Calculated properties

At the DFT-HSE06 level, Ti2ZrMoS8 [P2/m] (-2.25% uniaxial strain along [100], other dimensions held) shows an electronic density of states near the Fermi level (within about 0.4 eV) of 0.106 states/eV per atom, a spin polarization around the Fermi energy of 71.01 % and a largest local magnetic moment (spin contribution) of 1.464 Bohr magnetons.

At the DFT-PBEsol level, orthorhombic Co6WTa5 [Immm] (on the lattice of Ta5WMo6) shows an electronic density of states near the Fermi level (within about 0.4 eV) of 1.140 states/eV per atom, a spin polarization around the Fermi energy of -18.40 % and a largest local magnetic moment (spin contribution) of 1.579 Bohr magnetons.